Calculated properties

1. Cd1 Mg1 O6 Sn2 [R3], -2% biaxial strain in the (0001) plane: SevenNet-l3i5 (machine-learned potential) mean atomic volume 12.3 A^3/atom
2. C5 Hf1 Si4 [R3m]: GFN1-xTB (tight binding) me* 3.10 m_e
3. GaAlAsSb [R3m]: optB86b-vdW ΔHf -0.21 eV/atom
4. F8 La1 Li1 Ni2 [I422]: PBE+U ΔHf -3.08 eV/atom
5. Ag1 Cu1 In2 [P3m1]: MACE-MPA-0 (machine-learned potential) GH 7.58 GPa, modulus of elasticity (Hill average) 21.78 GPa, second-order elastic constant C11 64.38 GPa, second-order elastic constant C12 52.05 GPa, second-order elastic constant C13 50.96 GPa, second-order elastic constant C33 84.73 GPa
6. Cu1 Ge2 Na2 O6 [P2₁/c]: PBE magnetization M 0.09 μ_B/atom
7. CsCl-type MnHg [Pm-3m]: PBEsol (remark: not the ground state; doubtful) bulk elastic modulus 93 GPa
8. Cr1 N3 Nb1 Ti1 [P3̄m1], P-3m1 order with 33% unlike pairs: MS2 computed energy gap 0.00 eV